Computed values

ordered Hf0.5Zr0.5SeTe [P2/m, No. 10], tellurium-site iodine, 1 in 8 by LDA (remark: doubtful: it includes the strain energy of another functional's geometry) → ΔE_sub -0.79 eV
cadmium tin phosphide [R3m, No. 160], cadmium-site antimony, 1 in 7 by r2SCAN (remark: doubtful: it includes the strain energy of another functional's geometry) → ΔE_sub 1.31 eV
YSc3InN5 [R3m, No. 160], nitrogen-site oxygen (site 4 of 5), 1 in 15 by PBEsol → ΔE_sub -3.01 eV
PtAu [P4/mmm, No. 123], gold-site indium (next to 8 Au and 4 Pt), 1 in 12 by PET-OMat-S (machine-learned potential) → ΔE_sub -0.96 eV
TiSiC2 [R3m, No. 160], silicon-site aluminum, under -1% of biaxial strain in the (0001) plane (on the ordered crystal's own axes), 1 in 16 by PBE (remark: doubtful: it includes the strain energy of another functional's geometry) → ΔE_sub 1.43 eV
Ge3C [P-4m2, No. 115], carbon-site boron, 1 in 8 by PET-OMat-S (machine-learned potential) → ΔE_sub -1.28 eV
Zr3CN2 [I4/mmm, No. 139], nitrogen-site oxygen, 1 in 10 by SevenNet-l3i5 (machine-learned potential) → ΔE_sub -1.56 eV
α-quartz silica, oxygen-site nitrogen, 1 in 18 by SevenNet-l3i5 (machine-learned potential) → ΔE_sub 5.43 eV
9R Li [R-3m], Au substituting for Li (site 1 of 2), 1 in 48 by PBEsol → ΔE_sub -1.36 eV
Al4TeSe2S [P3m1], Zn substituting for Al (site 4 of 4), under +0.75% of biaxial strain in the (0001) plane (on the ordered crystal's own axes), 1 in 16 by MACE-MPA-0+D3(BJ) (machine-learned potential) → ΔE_sub 0.54 eV
CsAgF3 [I4/mcm], Rb substituting for Cs, 1 in 6 by PET-MAD-S 1.6 (machine-learned potential) (remark: doubtful) → ΔE_sub 0.06 eV
Cd2GeSiO6 [R3], Bi substituting for Si, 1 in 4 by PBEsol → ΔE_sub 6.31 eV
platinum ditelluride [P-3m1, No. 164], tellurium-site iodine, 1 in 18 by PBE+D3(BJ) → ΔE_sub 0.34 eV
Si3As4 [P31c, No. 159], silicon-site aluminum (site 2 of 2), 1 in 12 by PBEsol → ΔE_sub -0.58 eV
GaAl [Aem2], In substituting for Ga, 1 in 16 by PBE → ΔE_sub 0.35 eV
ordered CdS0.5Se0.5 [R3m, No. 160], sulfur-site fluorine, 1 in 7 by SevenNet-0 (machine-learned potential) → ΔE_sub -1.61 eV
GeSiO4 [P-421m], Sn substituting for Ge, 1 in 4 by r2SCAN (remark: doubtful) → ΔE_sub 0.92 eV
ordered Ge1.5Si1.5N4 [Cc, No. 9], nitrogen-site sulfur (site 4 of 8), 1 in 16 by PBE+D3(BJ) (remark: doubtful: it includes the strain energy of another functional's geometry) → ΔE_sub 3.90 eV
GaAl2N3 [P3m1, No. 156], aluminum-site scandium (site 3 of 4), 1 in 16 by MACE-MPA-0 (machine-learned potential) → ΔE_sub 0.09 eV
HgZnSe2 [P3m1], Bi substituting for Se (next to 3 Hg and 1 Zn), 1 in 16 by MACE-MPA-0 (machine-learned potential) → ΔE_sub 1.60 eV
ordered Sn0.75Ge0.25O2 [Immm, No. 71], tin-site gallium (site 2 of 2), 1 in 6 by PBEsol (remark: doubtful: it includes the strain energy of another functional's geometry) → ΔE_sub 1.61 eV
TiZrNTe2, zirconium-site hafnium in a sheet, 1 in 7 by PET-OMAD-S (machine-learned potential) → ΔE_sub 0.15 eV
ZrCuSiAs [P4/nmm, No. 129], zirconium-site niobium, 1 in 8 by PET-MAD-S 1.6 (machine-learned potential) → ΔE_sub 1.21 eV
CuAu-I Ga0.5Al0.5As, arsenic-site germanium, 1 in 16 by MACE-MPA-0 (machine-learned potential) → ΔE_sub 1.21 eV